First-principles data

trigonal FePtPd2 in P3m1, constrained to the FeCoPd2 lattice by GGA-PBEsol → net spin moment 0.86 μB per atom
tetragonal Co3Ni in I4/mmm, uniaxial strain ∥ [110]: +2% by LDA → net spin moment 1.36 μB per atom
orthorhombic Co10NiPtAl4 in Imm2 by r²SCAN (remark: doubtful: the cells may be in different spin or electronic states, so their differences needn't come from the stated change) → net spin moment 0.94 μB per atom
cubic Ti3Ru in Fm-3m by vdW-DF-cx → net spin moment 0.36 μB per atom